DFT results

Within r2SCAN ΔSCF on r2SCAN+rVV10 geometries, an N atom (in a molecule with no bond to the surface; bonded to 2 H and C) of intact adsorbed aniline on CH3-terminated amorphous SiO2 (4.1 Si-CH3 nm⁻²) (surface concentration Γ = 0.69 nm⁻²) (remark: its lab check passed, but had no case like this; one small patch, and a learned potential made the glass) is found to have a core-level N 1s binding energy (from the vacuum level of the adsorbate-free surface, calibrated to one measured line) of 403.64 eV.
A surface N atom (bonded to Si, and to Mo of the adsorbate; 0.6 Å below the adsorbate-free surface's top heavy atom) beside reacted MoF6 (split into F5Mo (on N) and F (on Si)) on amorphous Si3N4 with 4.3 NH2 and 4.3 NH per nm² (coverage 0.86 per nm²) was studied in HSE06 ΔSCF on r2SCAN+rVV10 geometries (remark: its lab check passed, but had no case like this; one small patch, and a learned potential made the glass; the surface is metastable, as it has a lower form; other products may be lower; less sure, as electrons probably drifted into a level that the hole pulls down), where its core-level N 1s binding energy (from the vacuum level of the adsorbate-free surface, calibrated to one measured line) equals 401.68 eV and its core-level N 1s binding-energy shift (relative to the substrate's own line) equals 0.61 eV.